DFT results

| Compound | Case | Method | Wiberg bond index of the Si–Si bond to the leaving group | net atomic charge of the silicon centre from intrinsic atomic orbitals [e] | IAO charge on the leaving Si [e] | Forming-bond Si–F Wiberg index |
|---|---|---|---|---|---|---|
| the first transition state in the aqueous cleavage of the Si-Si bond of Si(OH)F-Si on an edge of a ten-atom cage cut from silicon and capped with H, as on a (100) face (a cluster model of silicon) by HF | 3 further explicit waters, etchant at 1 mol/L, associative path; at this point: Si-F forms and 2 H transfers | ωB97M-V/SMD//B3LYP-D4 | 0.91 | 1.17 | -0.02 | 0.18 |